With PBE0-D3(BJ), we obtain for the gas-phase reaction BiH2Cl → BiH2 + Cl (remark: not checked against measurements) a bond strength as the dissociation enthalpy at T = 298 K of 299.4 kJ mol⁻¹ and an entropy change of the reaction at 298 K and 1 bar of 120 J/(mol K). With ωB97M-V//PBE0-D3(BJ), we obtain for the gas-phase reaction BH2(OH) → BH2 + OH (remark: not checked against measurements) a bond strength as the dissociation enthalpy at T = 298 K of 638.4 kJ mol⁻¹, a Gibbs free energy change of the reaction at 298 K and 1 bar of 595 kJ mol⁻¹, a Gibbs free energy change of the reaction at 500 K and 1 bar of 564 kJ mol⁻¹ and a Gibbs free energy change of the reaction at 700 K and 1 bar of 532 kJ mol⁻¹. Calculations on the gas-phase reaction Si(CH2tBu)Cl3 → SiCl3 + CH2tBu with PBE0-D3(BJ) yield a bond strength as the dissociation enthalpy at T = 298 K of 361.1 kJ mol⁻¹ and an entropy change of the reaction at 298 K and 1 bar of 200 J/(mol K). Calculations on the gas-phase reaction HfI2 → HfI + I with ωB97M-V//PBE0-D3(BJ) (remark: not checked against measurements; spin-contaminated; spin-orbit coupling is treated only roughly) yield a bond strength as the dissociation enthalpy at T = 298 K of 362.8 kJ mol⁻¹, a Gibbs free energy change of the reaction at 298 K and 1 bar of 324 kJ mol⁻¹, a Gibbs free energy change of the reaction at 500 K and 1 bar of 296 kJ mol⁻¹ and a Gibbs free energy change of the reaction at 700 K and 1 bar of 268 kJ mol⁻¹. With CCSD(T)//PBE0-D3(BJ), we obtain for the gas-phase reaction Ru(CO)3 → Ru(CO)2 + CO (remark: a ground state's spin is unsure) a bond strength as the dissociation enthalpy at T = 298 K of 151.8 kJ mol⁻¹. With ωB97M-V//PBE0-D3(BJ), we obtain for the gas-phase reaction Hf(NMe2)4 → Hf(NMe2)3 + NMe2 (remark: not checked against measurements) a bond strength as the dissociation enthalpy at T = 298 K of 394.5 kJ mol⁻¹, a Gibbs free energy change of the reaction at 298 K and 1 bar of 340 kJ mol⁻¹, a Gibbs free energy change of the reaction at 500 K and 1 bar of 302 kJ mol⁻¹ and a Gibbs free energy change of the reaction at 700 K and 1 bar of 264 kJ mol⁻¹. Calculations on the gas-phase reaction ZnMe(OH) → ZnMe + OH with ωB97M(2)//PBE0-D3(BJ) (remark: not checked against measurements) yield a bond strength as the dissociation enthalpy at T = 298 K of 434.0 kJ mol⁻¹. With ωB97M(2)//PBE0-D3(BJ), we obtain for the gas-phase reaction WCl2(NH2)4 → WCl2(NH2)3 + NH2 (remark: not checked against measurements) a bond strength as the dissociation enthalpy at T = 298 K of 204.0 kJ mol⁻¹. With CCSD(T)//PBE0-D3(BJ), we obtain for the gas-phase reaction Ti(C5Me5)(OH)3 → Ti(C5Me5)(OH)2 + OH (remark: not checked against measurements) a bond strength as the dissociation enthalpy at T = 298 K of 418.3 kJ mol⁻¹. Calculations on the gas-phase reaction Ti(iPr)Cl3 → TiCl3 + iPr with r²SCAN-D4//PBE0-D3(BJ) yield a bond strength as the dissociation enthalpy at T = 298 K of 199.7 kJ mol⁻¹. Calculations on the gas-phase reaction BH2(NCO) → BH2 + NCO with PBE0-D3(BJ) (remark: not checked against measurements) yield a bond strength as the dissociation enthalpy at T = 298 K of 573.9 kJ mol⁻¹ and an entropy change of the reaction at 298 K and 1 bar of 145 J/(mol K). With ωB97M-V//PBE0-D3(BJ), we obtain for the gas-phase reaction ScCp2(iBu) → ScCp2 + iBu (remark: not checked against measurements) a bond strength as the dissociation enthalpy at T = 298 K of 250.9 kJ mol⁻¹, a Gibbs free energy change of the reaction at 298 K and 1 bar of 182 kJ mol⁻¹, a Gibbs free energy change of the reaction at 500 K and 1 bar of 137 kJ mol⁻¹ and a Gibbs free energy change of the reaction at 700 K and 1 bar of 92 kJ mol⁻¹. With PBE0-D3(BJ), we obtain for the gas-phase reaction AlCl(NH2)2 → AlCl(NH2) + NH2 (remark: not checked against measurements) a bond strength as the dissociation enthalpy at T = 298 K of 428.1 kJ mol⁻¹ and an entropy change of the reaction at 298 K and 1 bar of 164 J/(mol K). Calculations on the gas-phase reaction GaMe → Ga + Me with ωB97M(2)//PBE0-D3(BJ) (remark: not checked against measurements) yield a bond strength as the dissociation enthalpy at T = 298 K of 264.8 kJ mol⁻¹. With r²SCAN-D4//PBE0-D3(BJ), we obtain for the gas-phase reaction SeMe(OMe) → SeMe + OMe (remark: not checked against measurements) a bond strength as the dissociation enthalpy at T = 298 K of 201.5 kJ mol⁻¹. Calculations on the gas-phase reaction Hf(NMe2)3(StBu) → Hf(NMe2)3 + StBu with ωB97M(2)//PBE0-D3(BJ) (remark: not checked against measurements) yield a bond strength as the dissociation enthalpy at T = 298 K of 404.6 kJ mol⁻¹.